crystal; space group; method; result
Ag2ZnSnTe4; I-4; r2SCAN + SOC; "SO split-off energy 0.66 eV; valence-band spin splitting 0.00 meV; coefficient α of the SOC-induced valence-band spin splitting 0.28 eV Å; conduction-band spin splitting Δc 0.00 meV; k-linear conduction-band spin-splitting coefficient 0.06 eV Å"
Tl₆CdCl₈; Fm3̄m, cubic; r2SCAN + SOC; "SO split-off energy 0.007 eV; valence-band spin splitting 0.00 meV; coefficient α of the SOC-induced valence-band spin splitting 0.00 eV Å; conduction-band spin splitting Δc 0.00 meV; k-linear conduction-band spin-splitting coefficient 0.00 eV Å"
ZnInAlSe4; I-4; r2SCAN + SOC; "SO split-off energy 0.36 eV; valence-band spin splitting 0.00 meV; conduction-band spin splitting Δc 0.00 meV; k-linear conduction-band spin-splitting coefficient 0.08 eV Å"
CdZn3Se4; Amm2; r2SCAN + SOC; "SO split-off energy 0.36 eV; valence-band spin splitting 0.00 meV; coefficient α of the SOC-induced valence-band spin splitting 0.10 eV Å; conduction-band spin splitting Δc 0.00 meV"
LiAgCu₂Cl₄; I4̄2m, tetragonal; r2SCAN + SOC; "SO split-off energy 0.10 eV; valence-band spin splitting 0.00 meV; conduction-band spin splitting Δc 0.00 meV"
Cs2KTaTe4; I-42m; r2SCAN + SOC; "SO split-off energy 0.41 eV; valence-band spin splitting 0.00 meV; coefficient α of the SOC-induced valence-band spin splitting 0.06 eV Å; conduction-band spin splitting Δc 0.00 meV; k-linear conduction-band spin-splitting coefficient 0.11 eV Å"
Ba₃SeS₂; P3̄m1, trigonal; r2SCAN + SOC; "SO split-off energy 0.26 eV; valence-band spin splitting 0.00 meV; coefficient α of the SOC-induced valence-band spin splitting 0.00 eV Å; conduction-band spin splitting Δc 0.00 meV; k-linear conduction-band spin-splitting coefficient 0.00 eV Å"
Y2Se3; C2/m; r2SCAN + SOC; "SO split-off energy 0.42 eV; valence-band spin splitting 0.00 meV; coefficient α of the SOC-induced valence-band spin splitting 0.00 eV Å; conduction-band spin splitting Δc 0.00 meV; k-linear conduction-band spin-splitting coefficient 0.00 eV Å"